Calculated properties

r²SCAN predicts that the vacancy–nitrogen complex (V_{In}–N_{O}) in IGZO (space group P2/m, monoclinic) (Ga and Zn ordered in rows, charge +4, C1 symmetry, local vibrational mode: the 4th highest of 5) (remark: the structure may be metastable in r2SCAN) has a fraction of the mode's kinetic energy localized on the defect's N atom of 0.75, a squared amplitude of the normalised mass-weighted eigenvector on one O atom at a distance of 1.30 Å from the defect N of 0.10, a squared amplitude of the normalised mass-weighted eigenvector on one O atom at a distance of 1.24 Å from the defect N of 0.07 and a squared amplitude of the normalised mass-weighted eigenvector on one O atom at a distance of 1.23 Å from the defect N of 0.07.

ωB97M-V//ωB97X-D3(BJ) predicts that dissociative electron attachment to gas-phase InCl₂(NiPr₂) producing InCl₂⁻ and NiPr₂ (remark: not checked against measurements) has a thermochemical threshold E_th(0 K) of -0.85 eV.

HSE gives Naᵢ diffusion in zinc-blende Si₀.₅Ge₀.₅ (an ordered alloy, path: the lowest for long-range travel, charge +1) (remark: not checked against measurements) a migration energy ΔE_m of 1.09 eV, a pressure derivative of the migration barrier, dE_m/dP of 3.9 Å³, a rate of change of the diffusion barrier with equibiaxial tensile strain in the (001) plane of -27 meV/%, a lowest (signed) strain coefficient of the migration energy among orientations, under uniaxial tension along [110] of -47 meV/% and a maximum strain derivative of the migration barrier over orientations, uniaxial stress along [110] (tensile strain positive) of 21 meV/%.

r2SCAN+rVV10 predicts that bis(ethylcyclopentadienyl)ruthenium adsorbed on a full inhibitor layer of bis(dimethylamino)dimethylsilane (bound by SiMe2(NMe2)2 + H* → SiC4H12N* + C2H7N; 2.0 per nm²), less one molecule per cell, on amorphous TiO2 with 4.1 OH per nm² (1.46 nm² cell) (remark: one patch of a glass that a learned potential made) has a nearest-neighbour distance from the molecule's Ru to surface H of 2.63 Å, a precursor Ru height relative to the top of the undisturbed layer (highest heavy atom) of 0.4 Å and a net Bader charge on the adsorbed molecule of 0.06 e.

harmonic transition-state theory on r2SCAN+rVV10//rev-vdW-DF2 gives the reaction Ru(EtCp)* + O* → Ru* + cyclo[C(CH2CH3)(O)CHCHCHCH]* on Ru(0001) (remark: the same calculation in rev-vdW-DF2 missed its lab check on barriers; only an estimate, as no saddle converged) a log10 of the forward rate constant in site⁻¹ s⁻¹ at 200 °C and unit coverages of -12.9, a log10 of the forward rate constant in site⁻¹ s⁻¹ at 300 °C and unit coverages of -8.5, a log10 of the forward rate constant in site⁻¹ s⁻¹ at 400 °C and unit coverages of -5.5 and a common logarithm of the rate constant of the back reaction in s⁻¹ per site, at 300 °C and unit coverages of 6.7.

optB88-vdW on rev-vdW-DF2 geometries gives an ordered monolayer of the amine C8H19N (R-NH2 → RNH2*, R = octyl) on bare W(110) (4.04 molecules per nm², 2 per cell) (remark: not checked against measurements) a grafting energy per molecule from the vapour onto the ungrafted surface (favourable when negative) of -1.98 eV.

LAK + defect scattering theory gives interstitial Al in NiSi2 (space group Fm-3m) (remark: not checked against measurements; the real crystal may never be dilute in its defects; may not be converged with the cell's size) a dilute-limit defect resistivity per at.% of 5.08 μΩ cm per at.%.

r²SCAN gives cadmium replacing hafnium (Cd_{Hf}) in m-hafnium oxide (total magnetization (μB): 2 for q = +2, 1 for q = +1) (remark: the same atoms are lower as another defect; one charge would lose its carrier to a band; depends on the cell's size; such values missed their lab check) a relaxation energy in charge state +2, from the equilibrium geometry of charge state +1 of 0.31 eV, a mean number of phonons emitted (Huang–Rhys factor) on relaxing in charge state +2 from the charge +1 geometry of 4.6, an effective mode energy in charge state +2, one-dimensional +2/+1 configuration coordinate of 24 meV, a relaxation energy in charge state +1, from the equilibrium geometry of charge state +2 of 0.33 eV, a mean number of phonons emitted (Huang–Rhys factor) on relaxing in charge state +1 from the charge +2 geometry of 4.9 and an effective mode energy in charge state +1, one-dimensional +2/+1 configuration coordinate of 29 meV.

DFT-LDA gives parallel-stacked bilayer ZrSe₂ (AbC AbC) (stacking listed bottom to top, anions in uppercase) (remark: not checked against measurements; rough, as the gap is nearly or fully closed) an absolute VBM position (referenced to the vacuum above) of -5.629 eV and a conduction band edge E_c relative to the vacuum level on the upper side of -5.489 eV.

transition-state theory on r2SCAN+rVV10 predicts that the reaction SiH4(g) → SiH3* + H* (dissociative adsorption) at the two atoms of one dimer (bare Si and bare Si) on clean Si(001)-2×1, with one Sb atom in the nearest like top site that isn't bonded to the site (2.36 nm² cell) (remark: this method missed its lab check on barriers) has a base-10 logarithm of the per-site rate (s⁻¹, per free site) of barrier crossing from the gas at 1 Torr and 400 °C of 3.4, a base-10 logarithm of the per-site rate (s⁻¹, per free site) of barrier crossing from the gas at 1 Torr and 600 °C of 3.3, a base-10 logarithm of the per-site rate (s⁻¹, per free site) of barrier crossing from the gas at 1 Torr and 800 °C of 3.3, a base-10 logarithm of the per-site rate (s⁻¹, per free site) of barrier crossing from the gas at 1 Torr and 1000 °C of 3.3, a log10(k/s⁻¹) from the adsorbed state at 400 °C of 10.4 and a log10(k/s⁻¹) from the adsorbed state at 600 °C of 10.7.

rev-vdW-DF2//r2SCAN+rVV10 gives the reaction [C5H4N]* + Ru(tmm)(CO)3 → [C5H4N]Ru(tmm)(CO)2* + CO (Ru(tmm)(CO)3 = tricarbonyl(trimethylenemethane)ruthenium) at a full inhibitor layer of pyridine (bound by pyridine → C5H4N* + H*; 3.8 per nm²), less one molecule per cell, on bare C54 TiSi₂(001) surface (1.57 nm² supercell) (remark: not checked against measurements; a structure isn't fully relaxed; from a constrained structure, not a true saddle; the slab has a lower form; the true top may be higher) an energy of the transition state with respect to the separated reactants of 1.92 eV and a reaction barrier from the adsorbed state of 2.49 eV.

HSE06 on r2SCAN geometries predicts that an In atom (neighbours O at 2.09, 2.12, 2.13, 2.21, 2.23 and 2.46 Å; nearest metal Zn at 2.88 Å; 5.36 Å from the defect) at an O vacancy holding one H (charge 0; as H on metal; the missing O was bonded to 2 In and 1 Ga; nearest metals Ga at 1.6 Å, In at 1.8 Å, In at 3.2 Å, Ga at 3.2 Å and Zn at 3.5 Å) in amorphous In-Ga-Zn oxide (In:Ga:Zn = 2:1:2) (remark: not checked against measurements; a learned potential made the glass; this method's Ga and In couplings were 30 to 70% too small in two measured radicals; the isotropic part lacks core polarization; this form is never the stable one in HSE06) has an isotropic part of the ¹¹⁵In hyperfine tensor of 57.4 MHz, a ¹¹⁵In hyperfine coupling tensor principal component (smallest in magnitude) of 55.9 MHz, a ¹¹⁵In hyperfine interaction along the principal axis of second-strongest coupling of 56.0 MHz and a principal ¹¹⁵In hyperfine coupling constant of greatest magnitude of 60.3 MHz.

transition-state theory on optB88-vdW//r2SCAN+rVV10 predicts that the reaction O-H* + Si2Cl6 → O-SiCl3* + SiHCl3 on amorphous SiO2 with 4.1 OH per nm² (1.45 nm² cell, gas at 10 Pa) (remark: r2SCAN+rVV10 missed its lab check on sticking probabilities; a lower path may exist; one patch of a glass that a learned potential made; the slab has a lower form; with estimated vibrations) has a log10 of the net rate per site in s⁻¹ at 150 °C, ignoring competing reactions of -11.0, a log10 of the net rate per site in s⁻¹ at 250 °C, ignoring competing reactions of -9.2, a log10 of the net rate per site in s⁻¹ at 350 °C, ignoring competing reactions of -8.0 and a log10 of the net rate per site in s⁻¹ at 450 °C, ignoring competing reactions of -7.1.

a collision-limit estimate on ωB97M(2)//PBE0-D3(BJ) predicts that the gas-phase reaction [LaEt3]2 → 2 LaEt3 (remark: not checked against measurements) has a common logarithm of an upper bound on the high-pressure-limit rate constant in s⁻¹ at 200 °C of -3.8, a common logarithm of an upper bound on the high-pressure-limit rate constant in s⁻¹ at 300 °C of 0.1 and a common logarithm of an upper bound on the high-pressure-limit rate constant in s⁻¹ at 400 °C of 2.9.

transition-state theory on rev-vdW-DF2//r2SCAN+rVV10 gives the reaction [C2H2N3]* + MoO2Cl2 → Cl* + [C2H2N3]MoO2Cl at a full inhibitor layer of 1,2,4-triazole (bound by triazole + NH2* → C2H2N3* + NH3; 3.4 per nm²) on a-Si₃N₄ surface bearing 4.3 NH₂ groups and 4.3 NH groups per nm² (1.16 nm² slab cell, gas phase at 10 Pa) (remark: not checked against measurements; an unconfirmed saddle; its edge-sharing tetrahedra may be unusually reactive; one patch of a glass that a learned potential made; the slab has a lower form; with estimated vibrations) a log10 of the net rate per site in s⁻¹ at 250 °C, ignoring competing reactions of -7.9, a log10 of the net rate per site in s⁻¹ at 400 °C, ignoring competing reactions of -6.3 and a log10 of the net rate per site in s⁻¹ at 550 °C, ignoring competing reactions of -5.2.

ωB97M-V//ωB97X-D3(BJ) gives Nb(SiH₃)F₄⁺(g) dissociating from its rearranged geometry to Nb(SiH₃)F₃(g) and F⁺(g) (remark: not checked against measurements) an energy of dissociation at 0 K of 14.85 eV.

RPBE//rev-vdW-DF2 gives Ni(cyclo[CCHCHCHCH])(CH2CHCH2) adsorbed on Al/Ni-terminated NiAl(110) precovered with 0.6 Ni(Cp) per nm² (surface cell area 1.64 nm²) (remark: the same calculation in rev-vdW-DF2 missed its lab check on clean surfaces) a formation energy with Ni(s), CH₄(g) and H₂(g) as reference states of 11.23 eV.

HSE gives a Si vacancy close to the SiO₂/4H-SiC interface, SiO₂ covering both polar faces of the 4H-SiC (SiO₂ on carbon-face (0001̄) 4H-SiC, site in the SiC 3.8 Å away from interface 2, with 4 nearest-neighbour C) (remark: one site in one model; one charge is only metastable; this method missed its lab check) a -3/-4 trap level above the valence band edge of 4H-SiC of 3.46 eV, an energy of the 4H-SiC CBM above the -3/-4 transition level of -0.32 eV, a Fermi level above the amorphous SiO₂ VBM at which charge states -3 and -4 have equal formation energy of 5.86 eV and an E_C − E_t (-3/-4, a-SiO₂) of 1.61 eV.

rev-vdW-DF2 on r2SCAN+rVV10 geometries predicts that one Ti atom on free-standing monolayer 1H-MoTe2 with one Mo vacancy (remark: the same calculation in r2SCAN+rVV10 missed its lab check) has a binding energy at the most stable site, relative to the free atom (positive = bound) of 9.63 eV and an energy at the most stable site relative to an adatom on the pristine sheet of -7.67 eV.

DFT-LDA gives wurtzite Al₀.₇₅Sc₀.₂₅N in which Zn replaces 12.5% of the cations and 4.17% of the N sites are left vacant for charge compensation (stress-free, Al₃₀Sc₁₂Zn₆N₄₆ SQS supercell, one configuration) a longitudinal wave velocity along the c axis at constant electric displacement of 7.94 km s⁻¹.

r2SCAN+rVV10 predicts that the reaction MoO2Cl2 → MoO2Cl* + Cl* at a full inhibitor layer of hexamethyldisilazane (bound by SiMe3(NHSiMe3) → SiC3H10N* + SiC3H9*; 1.3 per nm²) on bare molybdenum(110) (1.54 nm² supercell) (remark: an unconfirmed saddle; the inhibitors move aside, over an unknown barrier) has a shorter reacting Mo-Cl distance at the transition state of 2.52 Å, a longer reacting Mo-Cl distance at the transition state of 2.98 Å and a transition-state Mo–Mo separation at the reaction centre of 2.73 Å.

TASK gives a •Si≡Si2O dangling-bond center close to the interface in HfO₂/nitrided SiO₂/Si(001) (0.4 Å deep in Si, interface 1, top SiO₂/Si(001) interface) (remark: one site in one model; shallow levels aren't counted) a charge state of lowest formation energy with E_F at the silicon valence band edge of 0.00 e and a charge state of lowest formation energy at the Si conduction band minimum of -1 e.

HSE predicts that germanium replacing hafnium (Ge_{Hf}) in ordered Hf₀.₅Zr₀.₅O₂ (space group Cmmm, orthorhombic) (remark: a further charge may be stable) has a lowest stable charge state of -2 e.

HSE gives a Ga atom (bonded to 3 O at 1.80 to 1.83 Å and 1 F at 1.86 Å; bonded to the added F; 3.6 Å into the amorphous InGaZnO4 from the interface) at an O vacancy with added 2 F (charge 0; 2.9 Å into the amorphous InGaZnO4 from the interface) in a stack of amorphous InGaZnO₄ capped with amorphous SiO₂ (model no. 2) (remark: one small model of the interface; includes a wider rearrangement of the stack) a ground-state intrinsic atomic orbital (IAO) charge on the gallium atom of 1.12 e.

ωB97M(2)//PBE0-D3(BJ) gives the gas-phase reaction Te(NCO)2 → Te(NCO) + NCO (remark: not checked against measurements) a reaction enthalpy for bond cleavage at 298 K of 251.8 kJ mol⁻¹.

ωB97M-V//r2SCAN+rVV10 predicts that the reaction Hf(CH3CN)* + 4 F* → Hf vacancy + HfF4(CH3CN)(g) at a top Hf atom (originally bonded to 6 F) on HfF4(100) (1.52 nm² cell) (remark: not checked against measurements) has a desorption energy of the etching product of 4.57 eV.

LDA on r2SCAN geometries predicts that the APB on (110) in rhodium aluminide (space group Pm3̄m, cubic) (fault vector 1/2[11̄1], laterally relaxed away from the ideal geometry, at 2% biaxial compression in the fault plane) (remark: the same calculation in r2SCAN missed its lab check) has a planar fault energy of 645 mJ/m².

HSE predicts that interstitial gold (Auᵢ) in periclase (magnesium oxide) (remark: a lower state may be missing; a charge may not be stable; this method missed its lab check on levels) has a zero-phonon line energy E_ZPL for capture of a hole by the defect with charge 0 of 5.22 eV, a Franck-Condon shift d_FC for capture of a hole by a center of charge 0 of 1.52 eV, a mean phonon energy of the q → q + 1 hole-capture transition with q = 0 of 55 meV, a classical barrier height E_b for nonradiative h⁺ capture at q = 0 of 2.26 eV, a free-to-bound emission peak (radiative hole capture, initial q = 0) of 3.70 eV and an emission bandwidth at 300 K for hole capture by a center of charge 0 of 0.77 eV.

r²SCAN gives an O atom (bonded to 2 In and 1 Ga; 3.00 Å from the defect) at an O vacancy holding one H (charge -1; as H on metal; the missing O was bonded to 4 In; nearest metals Ga at 1.6 Å, In at 2.2 Å, In at 2.3 Å, In at 2.6 Å and In at 3.7 Å) in amorphous In-Ga oxide (In:Ga = 3:1) (remark: not checked against measurements; a learned potential made the glass; it may ionize in a larger cell; metals trap two of the electrons, and in HSE06 such forms are almost never as stable as charge +1; without the cell's charged background, about 0.2 eV higher per unit of positive charge; with the core hole its sign may differ) an O 1s binding energy shift in the initial-state approximation, relative to the O mean in the pristine film of 0.06 eV and a change in the atom's initial-state O 1s binding energy on introducing the defect of -0.03 eV.

CCSD(T)//ωB97X-D3(BJ) predicts that gaseous AlI3 (name: aluminium triiodide) has a vertical ionization potential of 9.59 eV and an adiabatic ionization energy of 9.40 eV.

r²SCAN gives an O atom (bonded to 4 Zn; 3.91 Å from the defect) at interstitial H (charge +1; as a hydroxyl; nearest metals Zn at 2.4 Å, Zn at 2.4 Å, Zn at 2.6 Å, Zn at 2.7 Å and Zn at 2.7 Å) in a-In-Zn-O (cation ratio In:Zn = 1:5) (remark: not checked against measurements; a learned potential made the glass; without the cell's charged background, about 0.2 eV higher per unit of positive charge; with the core hole its sign may differ) an O 1s binding energy shift in the initial-state approximation, relative to the O mean in the pristine film of -0.42 eV and a change in the atom's initial-state O 1s binding energy on introducing the defect of 0.14 eV.

r2SCAN with HSE06 band edges predicts that interstitial oxygen (Oᵢ) in hexagonal gallium nitride (under the most favourable growth conditions for the dopant, Δμ_O = -3.3 eV relative to the elemental phase) (remark: a lower state may be missing; not checked against measurements) has a formation energy at the VBM for charge state +2 of 4.47 eV, a formation energy at the VBM for charge state +1 of 3.95 eV, a formation energy at the VBM for charge state 0 of 5.12 eV, a formation energy at the VBM for charge state -1 of 8.60 eV, a formation energy at the VBM for charge state -2 of 10.48 eV and a formation energy with the Fermi level at midgap of 5.12 eV.